Simulation summary

MACE-MPA-0 (machine-learned potential) run on InGaBAlP4 [Pm], uniaxial strain ∥ [001]: -2.4% (remark: without LO-TO splitting) finished: highest phonon wavenumber at q = 0 (without LO–TO splitting) = 516 cm-1
DFT (PBEsol) run on Cs2ThCl4I2 [C2/m] finished: mean clamped-ion dielectric constant = 3.229, mean long-wavelength refractive index = 1.797
HSE06 hybrid DFT run on Mg2BN2Cl [C2/c] finished: density = 2.274 g/cm³, ⟨dNN⟩ = 1.763 Å, length of lattice vector a = 9.025 Å, unit cell dimension b = 6.478 Å, length of lattice vector c = 6.535 Å, β (conventional cell) = 110.1 degrees; vs observed: Mg2BN2Cl (orthorhombic): density = 2.385 g/cm³ (powder, X-ray density)
DFT (PBEsol) run on NbCu3 [P4/mmm] finished: θD from elastic constants = 373.8 K
HSE12s run on GeSi8C [R3m], (10-10) biaxial strain, ε = +1% finished: strain energy Es = 2.586 meV per atom, half-trace of the in-plane stress tensor (compression negative) = 2.277 GPa
HSE06+D3(BJ) run on TiTe2 [P63mc], (0001) biaxial strain, ε = +3% (remark: without LO-TO splitting) finished: highest phonon wavenumber at q = 0 (without LO–TO splitting) = 298 cm-1
DFT (PBEsol) run on Mg3Pt2Au [P4/mmm] finished: elastic modulus C33 = 140.7 GPa, elastic modulus C44 = 76.41 GPa, ν (Hill average) = 0.310, longitudinal sound velocity vl (polycrystalline) = 4.054 km/s, transverse elastic wave velocity in the polycrystal = 2.127 km/s, θD from elastic constants = 281.3 K
DFT (PBEsol) run on Ni10SiGe [P-1] finished: density = 9.021 g/cm³, ⟨dNN⟩ = 2.427 Å, length of lattice vector a = 4.220 Å, unit cell dimension b = 5.541 Å, length of lattice vector c = 6.040 Å, mean separation ⟨d⟩ between silicon and its 12 closest neighbors = 2.450 Å
DFT (PBEsol) run on Na3As-type Na3P finished: theoretical minimum vertical band gap = 0.450 eV
DFT-LDA run on rock salt GaTe [Fm-3m] finished: average DOS within approximately ±0.2 eV of the Fermi level = 0.379 states/eV per atom, average band velocity magnitude at EF = 11.99 10⁵ m/s
r2SCAN meta-GGA run on BaZnGa2Al [I-4m2], uniaxial strain ∥ [001]: -2% finished: softest optical mode frequency at q = 0 (negative if unstable) = 72.80 cm-1
vdW-DF2 run on Ba2LaTaO6 [R-3], -3% biaxial strain in the (0001) plane, other dimensions held finished: strain energy Es = 30.69 meV per atom, half-trace of the in-plane stress tensor (compression negative) = -9.933 GPa
DD-RSH-CAM run on RbLiBr2 [Immm], at p = 4.5 GPa finished: theoretical electronic band gap = 7.37 eV
DFT (PBEsol) run on Ga5PAs4 [I-4] (remark: without LO-TO splitting) finished: highest phonon wavenumber at q = 0 (without LO–TO splitting) = 349 cm-1
DFT (PBEsol) run on YTi3Al8 [R3m] (remark: doubtful) finished: electron-phonon resistivity at 300 K = 45.8 μΩ cm
BEEF-vdW run on RbKSb2F8 [C2] (remark: doubtful) finished: harmonic mean of the directional hole effective masses = 5.650 m₀
HSE06 hybrid DFT run on La2Al3Ge [Pmm2] finished: volume = 24.4 A^3/atom
r2SCAN+D3(BJ) run on Nb3VC2Si2 [Pm] finished: average DOS within approximately ±0.2 eV of the Fermi level = 0.481 states/eV per atom
r2SCAN+rVV10 run on FeLa2TiO6 [P21/c] finished: magnetization M = 0.40 μB per atom
r2SCAN meta-GGA run on Cd2SeTe [I-42d] (remark: doubtful) finished: static εr = 10.6
r2SCAN+SOC run on In3S2 [R-3m] finished: volume = 24.8 A^3/atom
DFT (PBEsol) run on Ga5AlP3N3 [P3m1] finished: elastic modulus C44 = 49.68 GPa, ν (Hill average) = 0.284, Vickers hardness predicted by an empirical model = 8.453 GPa, longitudinal sound velocity vl (polycrystalline) = 6.390 km/s, transverse elastic wave velocity in the polycrystal = 3.508 km/s, θD from elastic constants = 466.7 K
r2SCAN meta-GGA run on Ba4SeTe3 [Pmmm], (001) biaxial strain, ε = -0.8% finished: strain energy Es = 1.088 meV per atom, half-trace of the in-plane stress tensor (compression negative) = -0.515 GPa
SevenNet-l3i5 (machine-learned potential) run on CrB [Cmcm], +3.6% shear strain between [100] and [010] finished: strain energy Es = 4.962 meV per atom, τ = 5.260 GPa